{"formula": "a-SiO2 surface, F surface density 4.1 nm⁻²", "case": "etch step (*O)SiF3 + Cl2(g) → *OCl + SiClF3(g) (Cl2 breaking the last Si-O back bond; once the site has reacted with 1 HF), Si site with initial d(Si–F) = 1.56, 1.56, 1.57 Å and d(Si–O) = 1.60 Å, 1.45 nm² supercell", "xc": "HSE06-D3(BJ)//r²SCAN+rVV10", "remark": "r2SCAN+rVV10 missed its lab check on barriers; a lower path may exist; one patch of a glass that a learned potential made; one site of one small amorphous model; the surface is metastable, as it has a lower form", "activation barrier (from the adsorbed state) [eV]": 3.51, "transition-state energy (relative to the separated reactants) [eV]": 3.30, "reverse barrier (from the adsorbed products) [eV]": 2.20, "overall barrier (largest rise from any state to a later one, desorption included) [eV]": 3.51}
{"formula": "otherwise adsorbate-free Ge(001)-(2×1)", "case": "reaction SbH2* → SbH* + H* (decomposition of an adsorbed fragment; the group's H moves to a surface Ge atom that is bonded to its site, and its Sb atom bonds to a surface Ge atom that is bonded to its site) at neighbouring atoms of two dimers in one row (Ge-SbH2 and Ge-H), 2.56 nm² slab cell", "xc": "RPBE//r²SCAN+rVV10", "remark": "r2SCAN+rVV10 missed its lab check on barriers; a state with two lone dangling bonds may have a lower, spin-polarized form", "activation barrier (largest rise from a minimum to a saddle) [eV]": 0.20, "reverse barrier (largest rise from a minimum to a saddle) [eV]": 0.38}